Crystal; Case; Method; Remark; Core-level Co 2p3/2 binding energy (from the Fermi level, calibrated to one measured line) [eV]
Co(0001) (clean surface); "surface Co atom (bonded to 9 Co, and to S of the adsorbate; level with the adsorbate-free surface's top heavy atom) beside reacted thiophene (rearranged), areal coverage of 1.19 per square nanometer"; r2SCAN ΔSCF on r2SCAN+rVV10 geometries; "its lab check passed, but had no case like this; its calibration, in a metal, may not carry over; other products may be lower; about the mean of a spin-split line"; 778.38